DFT results

1. zinc blende InP, vacancy-C pair (V_P–C_P), charge +1, spin 1/2, about Cs symmetry, nucleus: In with 3 P at 2.52 Å, 4.43 Å from the atom with the most spin, mean of 2 alike: PBEsol on HSE06 geometries (remark: this charge is never the stable one) ∫(ρ↑ − ρ↓) dV over the atom's Voronoi cell 0.149 electrons
2. the reaction Ru(Me-amd)2* → Ru(CH3NC(CH3)NCH2)(Me-amd)* + H* on Ru(10-15), Me-amd: N,N'-dimethylacetamidinate: harmonic transition-state theory on rev-vdW-DF2 (remark: this method missed its lab check on barriers; the barrier may be far too high, as the path may not begin at the reactant's lowest pose) log10 of the forward rate constant in s⁻¹ at 200 °C 6.1, log10 of the forward rate constant in s⁻¹ at 300 °C 7.2, log10 of the forward rate constant in s⁻¹ at 400 °C 8.1, log10 of the reverse reaction rate per site in s⁻¹ at unit coverages and 300 °C 4.5
3. hydroxylated α-Al2O3(0001), with 15.3 bridging OH per nm², reaction O-H* + O-Al(OH)2* → (O)2Al(OH)* + H2O (condensation; following O-H* + AlMe3 → O-AlMe2* + CH4 and then O-AlMe2* + H2O → O-AlMe(OH)* + CH4 and then O-AlMe(OH)* + H2O → O-Al(OH)2* + CH4; the grafted Al is bonded to one O and one OH of the surface), 1.37 nm² cell: transition-state theory on rev-vdW-DF2//r²SCAN+rVV10 (remark: not checked against measurements; the products lie above the transition state) log₁₀(k/s⁻¹) for barrier crossing at 100 °C 4.0, log₁₀(k/s⁻¹) for barrier crossing at 200 °C 5.8, log₁₀(k/s⁻¹) for barrier crossing at 300 °C 7.0, log₁₀(k/s⁻¹) for barrier crossing at 400 °C 7.8
4. the reaction SiCl4* → SiCl3* + Cl* on Si-terminated tetragonal WSi2(112) precovered with 14.5 Si per nm², 1.24 nm² cell: optB88-vdW//rev-vdW-DF2 (remark: the same calculation in rev-vdW-DF2 missed its lab check on clean surfaces' barriers; the search may have missed a lower arrangement of the layer; the saddle is mainly another motion than the bond's breaking) TS energy vs. gas-phase reactant -0.09 eV
5. gas-phase product complex Zr(N(CH3)2)Cl3·Al(N(CH3)2)2Cl from the ligand exchange ZrCl4 + Al(N(CH3)2)3, singlet spin state: PBE0-D3(BJ)//ωB97X-D3(BJ) (remark: not checked against measurements) ΔH(298 K) relative to separated reactants -194.1 kJ mol⁻¹
6. adsorbate-free Cu(111), C atom (bonded to 3 H and O) of intact adsorbed OCH3, surface coverage 1.14 nm⁻²: r²SCAN+rVV10 interatomic distance between bonded C and H atoms 1.09 angstrom, interatomic distance between bonded C and O atoms 1.43 angstrom, height h above the top non-H atom of the adsorbate-free slab 2.7 angstrom
7. diffusive transport of iridium in the bulk of rhodium: r²SCAN (remark: this method missed its lab check) substitutional Ir energy relative to the most stable Ir site there 0.00 eV, ΔE(Ir_Rh–V_Rh) vs. the lowest-energy Ir configuration there 1.78 eV
8. bare AlN(10-10), ordered monolayer of the thiol C11H25NS (R-SH → RS* + H*, R = 11-aminoundecyl, H* on a surface anion): BEEF-vdW on rev-vdW-DF2 geometries (remark: this kind of calculation missed its lab check) most stable coverage by energy per molecule (among 2.59, 3.24 and 4.32) 3.24 molecules/nm²
9. anatase O2Ti (I41/amd, #141), N-Mg pair (N_O–Mg_Ti), charge 0, spin 1/2, about Cs symmetry, nucleus: Ti with 6 O at 1.90 to 1.97 Å, 4.5 Å from the atom with the most spin, mean of 2 alike: HSE ⁴⁷Ti isotropic hyperfine coupling constant -0.48 MHz, A_dip(⁴⁷Ti) (A∥ = A_iso + 2A_dip) -0.10 MHz, ⁴⁷Ti quadrupolar coupling constant 11.7 MHz, asymmetry of the EFG tensor 0.64, ∫(ρ↑ − ρ↓) dV over the atom's Voronoi cell 0.000 electrons
10. HfZrO4 (Pc), La on Zr's site next to W on Hf's site, polar orthorhombic phase, Hf and Zr in alternate (001) planes, charge +1, atom: W with 7 O at 1.84 to 2.28 Å, part of the defect: HSE06 ΔSCF on r²SCAN geometries (remark: such values missed their lab check, which had only other elements) W 4f core-level binding energy shift relative to substitutional W on the Hf site in charge state +2 -0.24 eV
11. MFM capacitor at V = 0 (film: Pca21 Hf0.5Zr0.5O2 (001), both electrodes: W (110)), 8 cation planes thick, ordered alloy, bcc W strained to fit the film, abrupt single-domain model, polarization counted from cubic fluorite, with 1/2 O added and 1/2 H added for each outermost cation at its top interface, polarized toward the top interface: LDA on r²SCAN+rVV10 geometries (remark: not checked against measurements) electric field in the film perpendicular to the interfaces (positive in the polarisation direction) 1.0 MV/cm
12. adsorbate-free Al(111), band of the symmetric Al-N stretch of N bonded to two Al and two C (mixed with the motion of the slab's own bonds; one mode per cell) at the reacting site after the step SiMe3* → SiMe2* + Me* (earlier: SiMe3(NMe2) dissociates at its bond to NMe2), simulation cell of 1.1 nm²: GGA-PBEsol (remark: the product may have lower forms) mean bond length ⟨r⟩ of the stretching bonds 2.001 angstrom
13. ferroelectric LiNbO3 (R3c, #161), interstitial Mo atom, dopant-favourable growth limit, μ_Mo − μ_Mo(elemental) = 0 eV: r²SCAN with HSE06 band edges (remark: a lower state may be missing; the guest may have taken a host atom's site; not checked against measurements) formation energy (charge +2, Fermi level at VBM) -5.39 eV
14. low-density non-crystalline InGaZnO4 (mass density 5.24 g/cm³), O atom (neighbours Zn at 2.03 Å (which has 4 O), Ga at 2.13 Å (5 O), In at 2.23 Å (6 O), In at 2.29 Å (6 O)), sample 5, generated by quenching, no defect introduced, smeared by 1 eV, energy axis anchored to the peak position measured for ZnO: LAK with a full core hole on r²SCAN geometries (remark: such values missed their lab check; a learned potential made the glass) photon energy at which the O K-edge absorption cross section first reaches 0.25 Mb 531.56 eV, intensity-weighted mean energy of the O K-edge absorption (528–548 eV) 538.00 eV, position of the 1st of 2 absorption peaks at the O K edge 534.0 eV, energy of the 2nd of 2 maxima in the oxygen K-edge X-ray absorption spectrum 537.6 eV
15. the reaction CHCCHC* → 2 CHC* on Ir(100): RPBE//rev-vdW-DF2 activation energy (Ea) relative to the adsorbed reactant state 1.36 eV
16. amorphous In-Ga-Zn oxide (In:Ga:Zn = 3:1:1), Zn atom (bonded to 5 O; to 4 O without the defect; 3.97 Å from the defect) at interstitial H (charge -1; as H on metal; nearest metals Zn at 1.6 Å, Ga at 1.8 Å, In at 3.1 Å, In at 3.3 Å and In at 3.3 Å): LAK on r²SCAN geometries (remark: such values missed their lab check; a learned potential made the glass; usually not the lowest form at this charge) electric quadrupole interaction constant C_Q(⁶⁷Zn) 18.6 MHz
17. non-crystalline Ga2O3, O atom (bonded to 3 Ga at 1.82 to 1.93 Å), pristine, quenched model 6: r²SCAN with semicore states (remark: such values missed their lab check; a learned potential made the glass) ¹⁷O QCC (C_Q) 6.15 MHz
18. Si (Fd-3m) with Se on 1.56% of the Si sites (7.7×10²⁰ cm⁻³), periodic array of neutral dopants, at the undoped r2SCAN lattice, no spin-orbit coupling: HSE06 on r²SCAN geometries (remark: not checked against measurements; its carriers are neither clearly free nor bound; the conduction band edge is ill-defined) ΔEC on doping, lowest sublevel of the split edge -0.313 eV, unfolded spectral weight of the lowest component of the split conduction band minimum 48 %, dopant-induced shift of the second-lowest CBM sublevel 0.027 eV, CB-edge spectral weight in the 2nd-lowest split level 27 %, energy shift upon doping of the third-lowest level of the split conduction band minimum 0.280 eV, spectral weight of level 3 (third-lowest in energy) of the split conduction band edge 22 %
19. gas-phase protolysis Ru(C2H5)Cp(CO)2 + HBr → RuCpBr(CO)2 + C2H6: r²SCAN-D4//ωB97X-D3(BJ) (remark: the same calculation in ωB97M-V missed its lab check on activation energies) enthalpy change at 298 K from the separated reactants to the singlet activated complex of step 1 of 2 56.9 kJ mol⁻¹
20. reaction MoO2(acac)2* → MoO(acac)2* + O* on Mo(110) precovered with 5.7 CH3 per nm², 1.75 nm² cell, acac: acetylacetonate: harmonic transition-state theory on r²SCAN+rVV10//rev-vdW-DF2 (remark: the same calculation in rev-vdW-DF2 missed its lab check on clean surfaces' barriers; no saddle, and the path may rise further; may be too fast, as any rise to the separated fragments isn't counted) log10 of the forward rate constant in s⁻¹ at 200 °C 9.9, log10 of the forward rate constant in s⁻¹ at 300 °C 10.3, log10 of the forward rate constant in s⁻¹ at 400 °C 10.7, log10 of the probability of reaction per impinging gas molecule at 300 °C, provided the layer does not block it 0.0
21. SiO2/Si0.5Ge0.5(001) strained to Si, O atom (bonded to 2 Si at 1.62 Å with an angle of 148°; 2.4 Å from the defect's centre; 5.5 Å into the amorphous SiO2 from the other interface) at an O vacancy (charge 0; 4.5 Å into the amorphous SiO2 from the interface) in a stack: PBEsol ΔSCF on HSE06 geometries (remark: atoms' shifts narrowly missed their lab check; one small model of the interface; the alloy is an ordered stand-in) O 1s binding energy shift relative to the average inside the defect-free amorphous SiO2 -0.20 eV, O 1s initial-state shift with respect to the average binding energy in the interior of the amorphous SiO2 without the defect -0.01 eV, total minus initial-state O 1s BE shift, both measured from the mean line inside the amorphous SiO2 with the defect absent -0.19 eV
22. diamond cubic Si, Li-Pt pair (Li_i–Pt_Si), charge 0, spin 1/2, about C1 symmetry, nucleus: Si with 4 Si at 2.35 to 2.36 Å, 5.96 Å from the atom with the most spin, mean of 2 alike: r²SCAN on HSE06 geometries (remark: the ground state is unsure; the isotropic part lacks core polarization) Fermi-contact hyperfine coupling a for silicon-29 -29.6 MHz, anisotropic ²⁹Si hyperfine constant b (A∥ = a + 2b) -4.11 MHz
23. SiO2(101) (α-cristobalite, single SiOH: 4.9 nm⁻²), N atom (in C6H16HfN2O; bonded to 2 C and Hf; N-C 1.45 Å, N-Hf 2.05 Å) of the adsorbed product of the step O-Hf(NEtMe)3* + O → O-HfO(NEtMe)2* + NEtMe (earlier: Hf(NEtMe)4 binds at O-H and loses NEtMe as HNEtMe), surface coverage 0.61 nm⁻²: r²SCAN ΔSCF on r²SCAN+rVV10 geometries (remark: not checked against measurements; the product may have lower forms) XPS chemical shift of N 1s referenced to N bonded to 2 C and one Hf in TEMAHf vapor 0.79 eV, initial-state N 1s CLS (ref. N bound to 2 C and Hf in TEMAH gas) 1.94 eV, final-state component of ΔBE(N 1s) vs. N bound to 2 C and Hf in Hf(NEtMe)4(g) -1.15 eV
24. amorphous In-Ga-Zn oxide (In:Ga:Zn = 1:2:1), O atom (bonded to 1 In and 2 Zn at 1.87 to 1.99 Å), defect-free, quenched sample 8: r²SCAN with semicore states (remark: such values missed their lab check; a learned potential made the glass) ¹⁷O QCC (C_Q) 5.72 MHz